Computed values

compound; case; functional; remark; result
5-coordinate surface site on α-AlF3(01-12); reaction AlH2* + F* → Al vacancy + AlH2F(g) at a top Al atom (originally bonded to 5 F), surface area of 1.92 nm² per cell; rev-vdW-DF2//r2SCAN+rVV10; not checked against measurements; desorption energy (E_des) of the etch product 3.76 eV
ZrCp adsorbed on Si-terminated ZrSi2(021) (axes c < a < b); -; r2SCAN+rVV10//rev-vdW-DF2; the same calculation in rev-vdW-DF2 missed its lab check; formation energy referenced to solid Zr and gas-phase CH4 and H2 3.21 eV